Within HSE06, a neutral F vacancy in RaSnF6 (space group R-3) (24-atom cell) is found to have an average outward relaxation of the first-neighbor shell around the defect of -0.135 angstrom and a greatest distance moved by any host atom of 0.213 angstrom. Within r2SCAN, a neutral vacancy on the ruthenium sublattice (V_Ru) (next to 6 Al, 6 Ru and 2 Ta) in TaRu5Al4 (space group P-1) (30 atoms/cell) is found to have an average outward relaxation of the first-neighbor shell around the defect of -0.011 angstrom and a greatest distance moved by any host atom of 0.040 angstrom. A neutral vacancy on the calcium sublattice (V_Ca) in Ca2Pt3Cu (space group R-3m) (24 atoms/cell) was studied in r2SCAN, where its average outward relaxation of the first-neighbor shell around the defect equals -0.044 angstrom and its greatest distance moved by any host atom equals 0.439 angstrom. Within r2SCAN, a neutral vacancy on the tellurium sublattice (V_Te) (site 2 of 6) in ordered Cd0.5Hg0.5Te (space group P3m1) (36 atoms/cell) is found to have an average outward relaxation of the first-neighbor shell around the defect of -0.508 angstrom and a greatest distance moved by any host atom of 1.044 angstrom. A neutral vacancy on the palladium sublattice (V_Pd) (site 3 of 4) in Ta2Pd9Ga (space group P4/mmm) (24 atoms/cell) was studied in r2SCAN, where its average outward relaxation of the first-neighbor shell around the defect equals -0.037 angstrom and its greatest distance moved by any host atom equals 0.067 angstrom. A neutral Au-on-Ca antisite (next to 2 Au and 14 Zn) in Ca3Au2Zn9 (space group C2/m) (28-atom cell) was studied in r2SCAN, where its average outward relaxation of the first-neighbor shell around the defect equals -0.034 angstrom and its greatest distance moved by any host atom equals 0.165 angstrom. A neutral yttrium-on-antimony antisite (Y_Sb) in YGa2Sb (space group P4/mmm) (32 atoms/cell) was studied in r2SCAN, where its average outward relaxation of the first-neighbor shell around the defect equals -0.004 angstrom and its greatest distance moved by any host atom equals 0.196 angstrom. A neutral vacancy on the nitrogen sublattice (V_N) (site 4 of 6) in W2MoAl3N6 (space group P3m1) (48 atoms/cell) was studied in PBEsol, where its average outward relaxation of the first-neighbor shell around the defect equals -0.086 angstrom and its greatest distance moved by any host atom equals 0.096 angstrom. A neutral O vacancy (next to 1 Ge and 2 Ti) in TiGeO4 (space group P21212) (24-atom cell) was studied in HSE06, where its average outward relaxation of the first-neighbor shell around the defect equals -0.069 angstrom and its greatest distance moved by any host atom equals 0.641 angstrom. A neutral vacancy on the silicon sublattice (V_Si) (site 2 of 2) in JBW-type silica (36 atoms/cell) was studied in HSE06, where its average outward relaxation of the first-neighbor shell around the defect equals 0.125 angstrom and its greatest distance moved by any host atom equals 0.538 angstrom. Within r2SCAN, a neutral vacancy on the silver sublattice (V_Ag) (site 3 of 3) in Ag3CuIn8 (space group P422) (24 atoms/cell) is found to have an average outward relaxation of the first-neighbor shell around the defect of -0.097 angstrom and a greatest distance moved by any host atom of 0.145 angstrom. A neutral iron-on-platinum antisite (Fe_Pt) (next to 2 Fe, 7 Pd and 3 Pt) in Fe2Pt5Pd5 (space group C2/m) (36 atoms/cell) was studied in r2SCAN, where its average outward relaxation of the first-neighbor shell around the defect equals -0.034 angstrom and its greatest distance moved by any host atom equals 0.155 angstrom. A neutral Si-on-Ir antisite in SrIr2Si2 (space group I4/mmm) (45-atom cell) was studied in r2SCAN, where its average outward relaxation of the first-neighbor shell around the defect equals 0.050 angstrom and its greatest distance moved by any host atom equals 0.050 angstrom. A neutral vacancy on the oxygen sublattice (V_O) (site 2 of 5) in Cd5B3O9Cl (space group Cm) (36 atoms/cell) was studied in HSE06, where its average outward relaxation of the first-neighbor shell around the defect equals -0.126 angstrom and its greatest distance moved by any host atom equals 0.907 angstrom. A neutral vacancy on the sulfur sublattice (V_S) (site 5 of 7) in Mg3Pb5S7Se (space group Cm) (48 atoms/cell) was studied in r2SCAN, where its average outward relaxation of the first-neighbor shell around the defect equals 0.297 angstrom and its greatest distance moved by any host atom equals 0.317 angstrom. Within HSE06, a neutral antimony-on-gallium antisite (Sb_Ga) in GaAl5As3Sb3 (space group Pm) (48 atoms/cell) is found to have an average outward relaxation of the first-neighbor shell around the defect of 0.258 angstrom and a greatest distance moved by any host atom of 0.413 angstrom. A neutral Ag vacancy in AgMnInTe3 (space group P1) (36-atom cell) was studied in r2SCAN, where its average outward relaxation of the first-neighbor shell around the defect equals -0.186 angstrom and its greatest distance moved by any host atom equals 0.243 angstrom. A neutral Au-on-Al antisite in AuAg4Al (space group Cmmm) (36-atom cell) was studied in r2SCAN, where its average outward relaxation of the first-neighbor shell around the defect equals 0.036 angstrom and its greatest distance moved by any host atom equals 0.094 angstrom. Within r2SCAN, a neutral bismuth-on-arsenic antisite (Bi_As) in Ca2BiAs (space group P4/mmm) (32 atoms/cell) is found to have an average outward relaxation of the first-neighbor shell around the defect of 0.197 angstrom and a greatest distance moved by any host atom of 0.312 angstrom. Within r2SCAN, a neutral vacancy on the barium sublattice (V_Ba) in Ba2Cu4SnSb3 (space group P-4m2) (30 atoms/cell) is found to have an average outward relaxation of the first-neighbor shell around the defect of -0.050 angstrom and a greatest distance moved by any host atom of 0.159 angstrom. Within r2SCAN, a neutral vacancy on the silicon sublattice (V_Si) (site 3 of 4) in Ge5Si7 (space group P-4m2) (48 atoms/cell) is found to have an average outward relaxation of the first-neighbor shell around the defect of -0.091 angstrom and a greatest distance moved by any host atom of 0.150 angstrom. A neutral vacancy on the niobium sublattice (V_Nb) (site 3 of 3) in Nb3Mo4 (space group R3m) (28 atoms/cell) was studied in r2SCAN, where its average outward relaxation of the first-neighbor shell around the defect equals -0.045 angstrom and its greatest distance moved by any host atom equals 0.130 angstrom. A neutral vacancy on the calcium sublattice (V_Ca) in CaRh2Ge2 (space group P4/nmm) (30 atoms/cell) was studied in r2SCAN, where its average outward relaxation of the first-neighbor shell around the defect equals -0.015 angstrom and its greatest distance moved by any host atom equals 0.052 angstrom. Within r2SCAN, a neutral F vacancy in BaSnF6 (space group Fm-3m) (32-atom cell) is found to have an average outward relaxation of the first-neighbor shell around the defect of -0.289 angstrom and a greatest distance moved by any host atom of 0.340 angstrom.